First-principles data

Task: estimate the r²SCAN+rVV10 shifted to the HSE06 gap result for Cu2CdSnTe3S [Cm].
Answer: zero-frequency electronic refractive index 3.35, high-frequency dielectric constant 11.2, real part of the complex refractive index at 589 nm 3.07, long-wavelength Δn 0.281, birefringence (λ = 589 nm) 0.179 and lowest photon energy with direct absorption coefficient α_dir ≥ 1 μm⁻¹ 0.80 eV

Q: What does r²SCAN shifted to the HSE06 gap with spin–orbit coupling give for RbAu4TlP2 [I-4]?
A: The zero-frequency electronic refractive index is 3.50, the high-frequency dielectric constant is 12.3, the real part of the complex refractive index at 589 nm is 3.59, the long-wavelength Δn is 0.655, the birefringence (λ = 589 nm) is 1.163 and the lowest photon energy with direct absorption coefficient α_dir ≥ 1 μm⁻¹ is 1.39 eV.

Q: What does r²SCAN shifted to the HSE06 gap give for Ca3C3Se [P1]?
A: The zero-frequency electronic refractive index is 2.50, the high-frequency dielectric constant is 6.24, the real part of the complex refractive index at 589 nm is 2.96, the long-wavelength Δn is 0.642, the birefringence (λ = 589 nm) is 1.287 and the lowest photon energy with direct absorption coefficient α_dir ≥ 1 μm⁻¹ is 2.04 eV.

Q: What does r²SCAN shifted to the HSE06 gap give for Pb2FePaO8 [Cmmm]?
A: The zero-frequency electronic refractive index is 2.30, the high-frequency dielectric constant is 5.27, the real part of the complex refractive index at 589 nm is 2.44, the long-wavelength Δn is 0.147, the birefringence (λ = 589 nm) is 0.207 and the lowest photon energy with direct absorption coefficient α_dir ≥ 1 μm⁻¹ is 2.67 eV.

Task: estimate the r²SCAN shifted to the HSE06 gap result for Cs3K2NpO6 [C2/m].
Answer: zero-frequency electronic refractive index 1.84, high-frequency dielectric constant 3.40, real part of the complex refractive index at 589 nm 1.89, long-wavelength Δn 0.030, birefringence (λ = 589 nm) 0.035 and Abbe's number 25

Task: estimate the r²SCAN shifted to the HSE06 gap result for K2PaOsO6 [Fm-3m].
Answer: zero-frequency electronic refractive index 2.32, high-frequency dielectric constant 5.38, real part of the complex refractive index at 589 nm 2.58, lowest photon energy with direct absorption coefficient α_dir ≥ 1 μm⁻¹ 2.64 eV, theoretical absorption onset relative to the band gap 0.99 eV and lowest photon energy with direct absorption coefficient α_dir ≥ 10 μm⁻¹ 2.70 eV

Task: estimate the r²SCAN shifted to the HSE06 gap result for Sr2Ti4O9F2 [C2/m].
Answer: zero-frequency electronic refractive index 2.06, high-frequency dielectric constant 4.23, real part of the complex refractive index at 589 nm 2.12, long-wavelength Δn 0.056, birefringence (λ = 589 nm) 0.062 and Abbe's number 25

Q: What does r²SCAN+U shifted to the HSE06 gap give for Cs2TlV3F12 [P-1]?
A: The zero-frequency electronic refractive index is 1.58, the high-frequency dielectric constant is 2.48, the real part of the complex refractive index at 589 nm is 1.60, the long-wavelength Δn is 0.048, the birefringence (λ = 589 nm) is 0.046 and the Abbe's number is 31.